Simulation summary

| Formula | Symmetry | Case | Theory | Remark | Result |
|---|---|---|---|---|---|
| ordered MoSe0.5S1.5 | - | 2D sheet, +1.6% uniaxial strain along the shortest lattice vector, other dimensions fixed | DFT (PBEsol) | - | energy difference ΔE with respect to the unstrained lattice 2.749 meV atom⁻¹; uniaxial membrane stress (negative in compression) 2.027 N/m |
| zinc-blende NbN | F-43m | - | rSCAN | - | electronic density of states near the Fermi level (within about 0.2 eV) 0.644 states/eV per atom |
| tetragonal ZrOS | P4/nmm | +1% biaxial strain in the (001) plane | DFT-LDA | - | lowest q = 0 optical phonon frequency ν_opt (minus sign if imaginary) 172.6 cm-1 |
| Al2Cu | P-3m1 | +2% biaxial strain in the (0001) plane, other dimensions held | PET-OMat-S (machine-learned potential) | without LO-TO splitting | ω_max(Γ) 325 cm-1 |
| TiSi2C3 | P63mc | - | hybrid DFT (HSE06) | - | calculated smallest direct gap 1.931 eV |
| BiTiO3 | Pm-3m | at 4 GPa | PBE+rVV10L+U | - | electronic density of states near the Fermi level (within about 0.2 eV) 0.448 states/eV per atom |
| RbGd2Si4 | Ima2 | - | PBE+U | - | a-axis lattice constant 9.722 Å; unit-cell edge length b 18.17 Å; c 8.074 Å |
| CdAg | Pm-3m | - | SCAN | - | electronic density of states near the Fermi level (within about 0.2 eV) 0.239 states/eV per atom; Fermi-surface average of v_F 16.18 10⁵ m/s |